Computed values

PbZrO₃ (R3̄)
functional: r²SCANh
calculated minimum direct energy gap: 4.77 eV
calculated Eg^SOC: 3.74 eV
crystallographic density Dx: 6.51 g/cm3
energy relative to the most stable decomposition products: 72 meV/atom
experimental value: PbZrO3 (Pbam): density = 8.3 g/cm³

SrTeO₃ (Pbcn)
functional: r²SCANh
calculated E_gap: 4.4 eV

PdBe₂ (I4/mmm), spin-orbit: if heavy
functional: anisotropic Eliashberg theory in r²SCAN
Tc (anisotropic Eliashberg, r2SCAN, any SOC correction included): 2.9 K

ScMoN₂ (P6₃/mmc)
functional: DFT (PBEsol)
magnetic moment per atom: 0.0 μB per atom

Sm₇Ir₃O₁₈ (P1̄)
functional: r2SCAN meta-GGA
formation energy: -2.6 eV/atom

KFeS₂ (C2/m)
functional: HSE06 hybrid DFT
calculated E_gap: 2.5 eV
experimental value: KFeS2 (C2/c): band gap = 0.35 eV

Sc₂O (I4₁/amd)
functional: r2SCAN meta-GGA
formation energy: -2.1 eV/atom

WSi₄As₂P₄ (P2₁/m)
functional: rev-vdW-DF2
magnetic moment per atom: 0.0 μB per atom

ZnI2 (Ibam), (010) surface
functional: r²SCAN+rVV10
surface energy per unit area: 0.1 J m⁻²

Ti6MnFe14Si7 (R-3)
functional: r2SCAN meta-GGA
magnetic moment per atom: 0.1 μB per atom

CaMg₃Te₄ (P4̄3m), temperature: 300
functional: Boltzmann equation in PET-MAD, on a structure that the potential relaxed and DFT didn't
wave-like tunneling fraction of κL at 300 K from the Boltzmann transport equation with a machine learning potential: 2.36 %
4-phonon scattering normalised by total scattering for heat-transporting modes at 300 K (phonon Boltzmann equation, MLFF): 16.4 %
Λ50 at 300 K (phonon BTE, MLIP): 54.7 nm
BTE-calculated a-axis lattice thermal conductivity κL at T = 300 K using a machine learning potential (MLP): 5.54 W/mK
lattice contribution to the thermal conductivity along b at 300 K (Boltzmann transport, ML interatomic potential): 5.54 W/mK
MLIP-based BTE lattice thermal conductivity along c at 300 K: 5.54 W/mK

La3Ti2Ge4N11 (P4bm), (101) surface
functional: r2SCAN meta-GGA
remark: may be polar
surface energy per unit area: 1.6 J m⁻²